First-principles data

At the PET-MAD-S 1.6+D3(BJ) (machine-learned potential) level, In3GaAl2N6 (space group P3m1) shows a ΔH_f of -0.7 eV/atom. According to PET-OMat-S+D3(BJ) (machine-learned potential), CaMgSbI (space group R3̄m, rhombohedral) (remark: without LO-TO splitting) has a maximum zone-center phonon frequency (no LO-TO splitting) of 262 cm-1. At the BEEF-vdW level, AgB (space group R3̄m, rhombohedral) (remark: doubtful) shows a Fermi velocity averaged over the Fermi surface of 8.577 10⁵ m/s. According to r²SCAN, MgGaAlSeS2Te (space group P1) has a static dielectric constant κ of 8. According to PBEsol, Zr₃WIn₂C₂ (space group P3m1, trigonal) (remark: without LO-TO splitting) has a maximum zone-center phonon frequency (no LO-TO splitting) of 621 cm-1. At the r²SCAN level, Rb2I2Br3Cl (space group R3m) shows a computed electronic band gap of 2.1 eV. At the r²SCAN level, MgMoN2 (space group P63/mmc) (+2.4% biaxial strain in the (11-20) plane, other dimensions held) shows an average nearest-neighbor distance of 2.148 Å, a minimum first-shell distance around N of 2.135 Å and a distance from N to its farthest first-shell neighbor of 2.213 Å. According to MACE-MPA-0 (machine-learned potential), Mg₂In₂O₅ (space group R3m, rhombohedral) has a bulk modulus B_0 of 122 GPa. At the r2SCAN+D3(BJ) level, Na2CdSnSe3S (space group P1) (remark: doubtful: it includes the strain energy of another functional's geometry) shows a ΔH_f of -0.9 eV/atom. According to rev-vdW-DF2, Ca₂Au (space group Cmce, orthorhombic) (+1% uniaxial strain along [100]) has a cell volume per atom of 33 A^3/atom. According to r²SCAN, Hf₃NbCN₃ (space group P4/mmm, tetragonal) has a ΔH_f of -1.6 eV/atom. At the LDA level, Ta₂Se (space group P4/nmm, tetragonal) (+3% biaxial strain in the (001) plane, other dimensions held) shows an average DOS within approximately ±0.2 eV of the Fermi level of 0.505 states/eV per atom, a strain-induced change in total energy of 36.28 meV per atom and an avg. in-plane stress (+ = tension) of 10.71 GPa. At the PBEsol level, MgZn₇S₈ (space group P3m1, trigonal) shows a bulk modulus B_0 of 75 GPa. At the SCAN level, palladium diantimonide (space group Pnnm, orthorhombic) (+2.4% uniaxial strain along [010]) shows a computed electronic band gap of 0.0 eV. As measured, unstrained PdSb2 (Pa-3) has a band gap of 0 eV (a metal, no gap). At the optPBE-vdW level, InAlP2 (space group R3m) shows a cell volume per atom of 24 A^3/atom. According to PET-OMat-S (machine-learned potential), ScAlGa (space group Cmcm) has a bulk modulus B_0 of 80 GPa. According to MACE-MPA-0+D3(BJ) (machine-learned potential), LiBSnO₄ (space group I4̄, tetragonal) has a cell volume per atom of 11 A^3/atom. At the PBEsol level, TiPt₂Se₄Te₂ (space group P3̄m1, trigonal) shows an average DOS within approximately ±0.2 eV of the Fermi level of 0.455 states/eV per atom, a spin polarisation near the Fermi level of 17.85 % and a highest spin moment of any atom of 0.162 μ_B. At the HSE06 level, Sn₂Hg₂SeTe₃ (space group R3m, rhombohedral) shows a computed electronic band gap of 0.0 eV. According to mTASK, Cd₂MgCaSe₄ (space group P2/m, monoclinic) has a hole effective mass m_h* harmonically averaged over directions of 0.521 m_0. At the HSE06 level, FePdPt2 (space group P4/mmm) shows a wavenumber of the lowest-lying optical phonon at the Brillouin zone centre (negative if imaginary) of 112.8 cm-1. At the PBEsol level, CaLaPdZn (space group F-43m) shows a ΔH_f of -0.5 eV/atom. According to LDA, Na₂AlGaSe₄ (space group I4̄, tetragonal) (remark: doubtful: it includes the strain energy of another functional's geometry) has a NaAlSe₂–NaGaSe₂ mixing energy (I4̄2d endmembers as reference) of 0.588 meV per atom. According to BEEF-vdW, TaNbCTe2 (space group C2/m) has a cell volume per atom of 21 A^3/atom. According to r²SCAN, SrAsPN₄ (space group Cc, monoclinic) has an average electron effective mass of 0.64 m_0. According to HSE06+BSE, Cs₂TlCl₅ (space group I4mm, tetragonal) has an exciton binding energy (lowest direct state) of 1.689 eV and a lowest bright exciton energy of 2.313 eV. According to PBEsol, Co2IrZn (space group P4/mmm) has an average DOS within approximately ±0.2 eV of the Fermi level of 1.572 states/eV per atom, a Fermi velocity averaged over the Fermi surface of 2.108 10⁵ m/s, a spin polarisation near the Fermi level of -65.26 %, an isotropic shear modulus μ (Hill approximation) of 70.80 GPa, a Hill-averaged Young's modulus of 191.7 GPa and an elastic constant C11 of 285.7 GPa. According to MACE-MPA-0 (machine-learned potential), Ta₄MoPd (space group P4/mmm, tetragonal) has an elastic constant C44 of 69.88 GPa, a Voigt-Reuss-Hill Poisson ratio ν_VRH of 0.374, a polycrystalline P-wave velocity of 4.570 km s⁻¹, a transverse sound velocity v_t of the polycrystalline aggregate of 2.050 km s⁻¹ and a Debye temperature (elastic) of 266.1 K. According to PBEsol, ReB2-type ruthenium diboride (+2% uniaxial strain along [0001]) has an average DOS within approximately ±0.2 eV of the Fermi level of 0.354 states/eV per atom and an axial stress under uniaxial loading (tensile positive) of 14.74 GPa. At the r2SCAN+D3(BJ) level, Sn3GeS2Se6 (space group P3m1) (+1.6% biaxial strain in the (0001) plane, other dimensions held) shows an average nearest-neighbor distance of 2.651 Å, a minimum first-shell distance around Ge of 2.619 Å and a distance from Ge to its farthest first-shell neighbor of 2.621 Å. At the SevenNet-0 (machine-learned potential) level, TiTaMo₂Ge₂ (space group P4mm, tetragonal) shows a ΔH_f of -0.4 eV/atom. At the PBEsol level, BaSeO3 (space group P21/m) shows a bulk modulus B_0 of 50 GPa.